DFT results

| formula | symmetry | case | theory | remark | result |
|---|---|---|---|---|---|
| m-ZrO<sub>2</sub> | - | C atom occupying an O lattice site complexed with a La atom occupying a Zr lattice site, charge +3, at a 3-fold site of O, C1 symmetry, local vibrational mode: the highest of 3 | PBEsol at r²SCAN's lattice | its lab check passed, but had no case like this; the structure may be metastable in r2SCAN | ω<sub>harm</sub> 1263 cm-1 |
| F/NH-terminated β-Si<sub>3</sub>N<sub>4</sub>(0001) (6.0 F/nm², 6.0 NH/nm²) | - | etch step H(g) → H (on the site's own Si), with the surface's N-Si parted (the first reaction of H• near the Si-N back bond (to *NH) of (*N)2(*NH)SiF), cell area 1.50 nm² | r²SCAN+rVV10 | not checked against measurements | initial-state adsorption energy E<sub>ad</sub> (negative for binding) -0.10 eV; reaction energy from separated reactants to product 1.07 eV |
| amorphous SiO2 with 4.1 OH per nm² | - | etch step (*O)2Si(OH)2 + HF(g) + HF(g) → (*O)2SiF(OH) + HF(g) + H2O(g) (HF replacing OH, with a second HF as the proton's relay), at a site where one Si atom starts bonded to O at 1.60, O at 1.63, O at 1.64, O at 1.64 Å, 1.45 nm² cell | HSE06-D3(BJ)//r²SCAN+rVV10 | r2SCAN+rVV10 missed its lab check on barriers; a higher saddle may lie on the way; one patch of a glass that a learned potential made; one site of one small amorphous model; the surface is metastable, as it has a lower form | intrinsic activation energy (relative to the adsorbed reactant) 0.90 eV; transition-state energy relative to the separated reactants -0.32 eV; reverse barrier from the adsorbed products 0.62 eV; highest overall barrier between any state and a later state, with the desorption step counted 1.11 eV |
| Sb<sub>2</sub>Te<sub>3</sub> | - | recoiling Sb atom, tetradymite-type host, struck atom bonded to 6 Te, 140-atom supercell, 0 K, lattice from r2SCAN+rVV10, kick about 3° from [10-10], 42° from a neighbour bond, straight-line path 2.1 Å from the Te atom 2.4 Å ahead, one MD trajectory after a 9.95 eV recoil | r²SCAN molecular dynamics | - | PKA kinetic energy at t = 77.86 fs 3.44 eV; PKA kinetic energy at t = 119.68 fs 0.67 eV; PKA kinetic energy at t = 170.38 fs 0.23 eV; PKA kinetic energy at t = 260.38 fs 0.18 eV; PKA kinetic energy at t = 387.88 fs 0.14 eV; PKA kinetic energy at t = 575.38 fs 0.06 eV |
| Si(111) with a full top-site H termination (one H per top Si atom) after adsorbing 3.5 HCl per nm² | - | removal of one surface atom as SiCl2(g), 1.15 nm² supercell | RPBE//r²SCAN+rVV10 | not checked against measurements; a rebuilt layer, which a real surface needn't reach; an upper bound | energy of removal at the most favourable site found, using surface ligands where any are needed 1.15 eV |
| bare Ir(111) | - | Br atom (bonded to Si) of intact adsorbed SiBr4, coverage 0.98 per nm² | PBEsol ΔSCF on r²SCAN+rVV10 geometries | not checked against measurements; at best metastable, as a reacted form is lower; a charge-transfer final state, so the main line may lie higher | ΔBE(Br 3d5/2) vs. Br bonded to Si in SiBr<sub>4</sub>(g) (adsorbate-free surface work function Φ added) -2.13 eV |
| amorphous Ga-Zn oxide (Ga:Zn = 5:1) | - | Ga atom (neighbours O at 1.87, 1.93, 1.96 and 2.05 Å; H at 1.63 Å; nearest metal Ga at 2.88 Å; 1.63 Å from the defect) at an O vacancy with one H 2.1 Å away (charge -1; as H on metal; the missing O was bonded to 3 Ga; the metals nearest to the vacant site are Ga at 1.5 Å, Ga at 1.7 Å, Ga at 2.5 Å, Ga at 3.5 Å and Zn at 3.5 Å) | HSE06 ΔSCF on r²SCAN geometries | not checked against measurements; a learned potential made the glass; metals trap two of the electrons; without the cell's charged background, about 0.2 eV higher per unit of positive charge | Ga 2p XPS binding energy shift vs. the mean over Ga atoms in the defect-free film -0.22 eV |
| In-Zn-O in the amorphous phase (In:Zn at. ratio 1:1) | - | O atom (bonded to 2 In and 1 Zn at 1.94 to 2.23 Å), undefected host, quenched structure no. 7 | DFT (r2SCAN) | such values missed their lab check; a learned potential made the glass | ¹⁷O quadrupole coupling C_Q (eQV_zz/h) -5.16 MHz; electric-field-gradient (EFG) asymmetry η 0.63 |
| hexagonal GaN | - | Be atom occupying a Ga lattice site complexed with a Fe atom occupying a Ga lattice site, charge 0, spin 3, about C1 symmetry, nucleus: Ga with 4 N at 1.93 to 1.95 Å, 4.5 Å from the atom with the most spin | hybrid DFT (HSE06) | a state with opposed spins is lower; not HSE06's ground state; the isotropic part lacks core polarization | gallium-69 hyperfine parameter along the principal axis of weakest coupling -15.7 MHz; ⁶⁹Ga A-tensor eigenvalue of intermediate magnitude -16.2 MHz; largest-magnitude principal value of the ⁶⁹Ga hyperfine tensor -16.3 MHz |
| rhombohedral AlLaO<sub>3</sub> | R-3c | Mn atom occupying an Al lattice site, minimum-energy configuration at every charge state | DFT (r2SCAN) | rough, as the host's stress is far from linear; not checked against measurements | charge-state -1 relaxation volume, Fermi level pinned to the valence band edge 13.0 Å^3; Ω<sub>rel</sub> for q = -1 with E<sub>F</sub> at the conduction-band minimum 14.0 Å^3 |
| interstitial B at the coincidence interface of tetragonal MoSi2(110) with Si-terminated 3C-SiC(111) | - | one solute atom per 0.71 nm², matched at 4:9 surface cells, rotated by 0.1°, SiC strained by -2% and -2.3% | DFT (r2SCAN) | not checked against measurements; an idealized interface, with no sites tried inside the SiC | segregation energy for the energetically preferred site, interstitial solute in bulk MoSi<sub>2</sub> as reference (negative = stable segregation) -1.49 eV |
| clean Mo(110) surface | - | band of the symmetric stretch of H bonded to Mo and Si (mixed with the antisymmetric stretch of H bonded to Mo and Si; 2 modes per cell) at the reacting site before the step SiH2Cl* → SiH2* + Cl* (earlier: SiH2Cl2 dissociates at its bond to Cl), 1.1 nm² surface cell | r²SCAN+rVV10 | such values missed their lab check in r2SCAN+rVV10 | harmonic frequency ω of the band's lowest-frequency mode 1512 cm-1; position of the band's highest-lying mode in the harmonic approximation 1544 cm-1 |
| Pt(111)-supported Mn5 cluster | - | no chemical reaction with the support | RPBE | the same calculation in r2SCAN+rVV10 missed its lab check | E(heaped or upright) − E(flat-lying) 1.32 eV |
| Σ3 (11-1)/(-1-15)[1-10] asymmetric tilt grain boundary in fcc Cu | - | 0 K tensile test normal to the GB at fixed cross section, bicrystal model with 39 sites, 2.5 Å smallest width and 14 Å GB spacing, plane waves up to 450 eV, elongation relative to the clean bicrystal, tension positive | DFT-PBEsol | - | σ<sub>nn</sub>(ε = 0%) -0.2 GPa; σ<sub>nn</sub>(ε = 3%) 6.1 GPa; σ<sub>nn</sub>(ε = 6%) 11.0 GPa; σ<sub>nn</sub>(ε = 9%) 14.9 GPa |
| aqueous [Cd(C<sub>2</sub>H<sub>8</sub>N<sub>2</sub>)<sub>2</sub>(H<sub>2</sub>O)<sub>2</sub>]²⁺ ion | - | distorted octahedral, singlet, ligand bound by 4 amine N; ligand, in any protonation state: ethylenediamine | B3LYP-D4/C-PCM with no outer waters | - | length of the O–H bond to the most positive H atom 0.971 Å; vibrational ZPE 721.6 kJ mol⁻¹; CN_Cd 6 |
| bare (-111) surface of monoclinic HfO<sub>2</sub> | - | surface O atom (bonded to 2 Hf, and to Si of the adsorbate; level with the adsorbate-free surface's top heavy atom) beside intact adsorbed trisilylamine, 0.76 nm⁻² coverage | r²SCAN ΔSCF on r²SCAN+rVV10 geometries | its lab check passed, but had no case like this; at best metastable, as a reacted form is lower | BE(O 1s) relative to E<sub>vac</sub> of the surface prior to adsorption (single-line experimental calibration) 535.90 eV; O 1s relative binding energy (substrate line set to zero) 0.41 eV; initial-state part of BE(O 1s) − BE(substrate O 1s) -0.10 eV; final-state component of the O 1s CLS (referenced to the substrate line) 0.51 eV |
| In-Ga-Zn oxide (amorphous, 4:1:1 metal atomic ratio) | - | O atom (bonded to 2 In and 1 Ga; 3.72 Å from the defect) at an O vacancy holding two H (charge +2; as one H on metal and a hydroxyl; the missing O was bonded to 3 In; nearest metals In at 2.1 Å, In at 2.1 Å, In at 2.2 Å, In at 3.0 Å and In at 3.5 Å) | DFT (r2SCAN) | not checked against measurements; a learned potential made the glass; the structure isn't a minimum in HSE06; without the cell's charged background, about 0.2 eV higher per unit of positive charge; with the core hole its sign may differ | O 1s binding energy shift in the initial-state approximation, relative to the O mean in the pristine film 0.14 eV; O 1s BE shift (initial state only, same atom, defective minus pristine) 0.22 eV |
| aqueous cleavage of the Si-O bond of Si(OH)3-OGe(OH)3 (a cluster model of SiGe's oxide) by OH⁻ with N(CH3)4⁺ | - | associative mechanism, 3 additional explicit waters, preformed etchant complex at 1 mol/L | r²SCAN-D4/SMD//B3LYP-D4 | this method missed its lab check | effective activation Gibbs energy at 25 °C (maximum rise above the lowest preceding minimum, reactants included) 45.4 kJ mol⁻¹; log10 of the Eyring rate constant per bond (s⁻¹) at 25 °C and 1 M preassociated etchant 4.8 |
| bixbyite In2O3 | Ia-3 | N on O's site next to Sn on In's site, charge +1, spin 1/2, on the In site with 6 O at a mean 2.18 Å, about C1 symmetry, nucleus: In with 5 O at 2.13 to 2.33 Å and 1 N at 2.22 Å, 2.22 Å from the atom with the most spin | PBEsol on HSE06 geometries | the isotropic part lacks core polarization | A<sub>iso</sub>(¹¹⁵In) -136 MHz; axial hyperfine parameter b for indium-115 (with A∥ = a + 2b) -2.52 MHz |
| amorphous In-Ga-Zn oxide (In:Ga:Zn = 2:3:1) | - | O atom (neighbours Ga at 1.91 Å (which has 5 O), Zn at 1.95 Å (4 O), Zn at 1.98 Å (4 O), In at 2.20 Å (6 O)), defect-free, quenched sample 3, 1 eV broadening, energy scale calibrated to ZnO's measured peak | r²SCAN with half a core hole | not checked against measurements; a learned potential made the glass | oxygen K-edge photoabsorption cross section at peak 1 of 2 1.23 Mb; O K-edge absorption cross section at the 2nd of 2 peaks 1.19 Mb |
| Co atom occupying the B lattice site of a freestanding h-BN single layer | - | - | hybrid DFT (HSE06) | such values missed their lab check | ε(0/+1) − E<sub>v</sub> -0.41 eV; ε(+1/0) vs. vacuum -6.98 eV; ε(-1/0) − E<sub>v</sub> 3.15 eV; ε(0/-1) vs. vacuum -3.42 eV |
| OOH on EtCp-precovered Ru(0001) (1.9 EtCp/nm²) | - | supercell area of 1.59 nm² | rev-vdW-DF2 | an adsorbed state may be short-lived | sum of net atomic Bader charges over the adsorbate -0.60 e; ΔWF on adsorption 0.18 eV; highest harmonic wavenumber of the adsorbate 3093 cm-1 |
| hydroxylated wurtzite ZnO(10-10), with 3.0 terminal OH, 3.0 bridging OH and 3.0 H2O per nm² | - | F atom (in F5W; bonded to W) of the adsorbed product of the step O-H* + WF6 → O-WF5* + HF, coverage 0.75 per nm² | r²SCAN+rVV10 | the product may have lower forms | d_F-W 1.88 Å; vertical distance above the highest heavy atom of the adsorbate-free surface 3.3 Å |
| interstitial C near the interface of amorphous HfO2 on amorphous In3GaZn2O8 | - | 0.9 Å into the amorphous In3GaZn2O8 from interface 2, bonded to 3 O at charge +4, bonded to 1 In + 2 O at charge +2 | DFT (r2SCAN) | one site in one model; a metastable level in HSE06; the glass itself may hold the carrier; includes a wider rearrangement of the stack; not converged with the cell's size; the same calculation in HSE06 missed its lab check | defect level (+3/+2) above E<sub>V</sub> of a-In<sub>3</sub>GaZn<sub>2</sub>O<sub>8</sub> 0.87 eV |
| ZrHfO<sub>4</sub> | Pc | Al atom occupying a Hf lattice site complexed with a Si atom occupying a Hf lattice site, polar orthorhombic phase, Hf and Zr in alternate (001) planes, charge 0, spin 1/2, about C1 symmetry, nucleus: Si with 4 O at 1.67 to 1.70 Å, part of the defect, 2.86 Å from the atom with the most spin | PBEsol on HSE06 geometries | a lower, rearranged state exists | spin density integrated over the atom's Voronoi cell -0.001 electrons |
| C<sub>2</sub>H<sub>4</sub> on a Si<sub>0.5</sub>Ge<sub>0.5</sub>(100) slab with Si-bound OH and Ge-bound H on each dimer, on alternating sides of the row | - | 0.82 intact molecules per nm² | r²SCAN+rVV10 | not checked against measurements; one random arrangement of the alloy; at best metastable, as a reacted form is lower in r2SCAN+rVV10 | binding energy to the surface (negative if bound) -0.32 eV |
| ScAl<sub>2</sub> | Fd-3m | free-standing 1.83 nm thick (100) film, 19 atomic planes thick, aluminum outermost on each side | PBEsol on rescaled r²SCAN geometries | not checked against measurements | excess energy with respect to bulk at 0 K with metallic aluminum as the reference for surplus atoms 0.180 eV atom⁻¹; nominal-area surface energy γ (0 K, excess atoms at the chemical potential of bulk Al metal) 1.47 J/m^2 |
| aqueous silicon–silicon bond oxidation in the Si(OH)<sub>3</sub>–SiH<sub>2</sub>OH cluster model of Si with peracetic acid as the oxidizer | - | 3 additional explicit water molecules, 1 M etchant, stepwise oxidation | LC-ωPBE-D3(BJ)/SMD//B3LYP-D4 | this method missed its lab check; a lower path may exist | effective activation Gibbs energy at 25 °C (maximum rise above the lowest preceding minimum, reactants included) 84.5 kJ mol⁻¹; log10 of the per-bond transition state theory rate in s⁻¹ at 25 °C in 1 M etchant -2.0 |
| In-Ga-Zn oxide (amorphous, 2:1:1 metal atomic ratio) | - | O atom (of a hydroxyl; neighbours Ga at 1.98 Å (which has 5 O), In at 2.32 Å (5 O), In at 2.34 Å (5 O); H at 0.986 Å; 0.99 Å from the defect) at interstitial H (charge +1; as a hydroxyl; nearest metals Ga at 2.4 Å, In at 2.7 Å, In at 2.8 Å, Ga at 2.9 Å and Zn at 3.0 Å) | r²SCAN with a full core hole | such values missed their lab check; a learned potential made the glass | O K-edge XANES onset shift (same atom, with defect minus without) 1.69 eV; E<sub>centroid</sub>(with defect) − E<sub>centroid</sub>(without defect) for the same atom's O K-edge absorption 0.78 eV |
| short-circuited W(110)/Pca2_1-Hf<sub>0.5</sub>Zr<sub>0.5</sub>O<sub>2</sub>(001)/W(110) heterostructure | - | 8 cation planes thick, ordered alloy, bcc W strained to fit the film, single domain, polarization counted from cubic fluorite, with Sn in place of all the outermost cations at its top interface, polarized toward the top interface | r²SCAN+rVV10 | the same calculation in HSE06 missed its lab check; an interface reacted | electron injection barrier at the electrode from which the polarization points away 1.82 eV; electron barrier height for polarization directed toward the interface 2.41 eV; hole Schottky barrier height with polarization pointing away from the interface 2.86 eV; hole barrier height for polarization directed toward the interface 2.27 eV |
| In<sub>2</sub>O<sub>3</sub> (space group Ia-3) with 6.25% of the In atoms replaced by Se (1.9×10²¹ cm⁻³) | - | dopants: neutral and periodic, site neighbors: 6 O, lattice: undoped r2SCAN, site symmetry: 1, SOC: off | DFT (r2SCAN) | not checked against measurements; another form is close in energy, and other methods may prefer it | dopant-induced shift of the lowest CBM sublevel -1.401 eV; spectral weight of the lowest sublevel of the split CBM 20 %; E(2nd-lowest split CBM level, doped) − E<sub>CBM</sub>(undoped) 0.356 eV; unfolded spectral weight of the second-lowest component of the split conduction band minimum 66 % |
| Ru-for-W substitution at the CSL interface of tetragonal WSi<sub>2</sub>(110) and WC-type TaN(0001) (Ta-terminated) | - | area per solute 0.71 nm², supercell with 4:9 surface cells, rotation angle 0.2°, in-plane strains in TaN of 3.1% and 2.3% | DFT (r2SCAN) | not checked against measurements; an idealized interface, with no sites tried inside the TaN; the host has moments that may be an artifact; the conductor would break within itself first | bulk-to-free-surface segregation energy of a substitutional solute, bulk WSi<sub>2</sub> to WSi<sub>2</sub> fracture surface (negative ⇒ segregation favoured) -2.24 eV |